Simulation summary

low-cristobalite SiO2(101) (single-silanol coverage: 4.9 nm⁻²), band of the rock of CH3 bonded to C (mixed with the skeletal bend at CH bonded to two C and O; the 5th highest in wavenumber of 5 such; 2 modes per cell) at the reacting site after the step O-H* + Hf(OiPr)4 → O-Hf(OiPr)3* + iPrOH, cell area 1.6 nm²; r2SCAN+rVV10 (remark: not checked against measurements; the product may have lower forms; less sure, as it couples to atoms that were held); infrared intensity I⊥ (per cell, field perpendicular to the surface plane) 3.8 km/mol